- PdSe2 (Pa-3): rVV10 lattice constant a 6.336 Å, density 6.903 g/cm³, mean distance to the nearest neighbour 2.527 Å, shortest distance from Se to its first shell of neighbours 2.464 Å, longest distance from Se to its first shell of neighbours 2.655 Å [experiment: PdSe2 (distorted pyrite-type orthorhombic, Pbca): density = 6.77 g/cm³]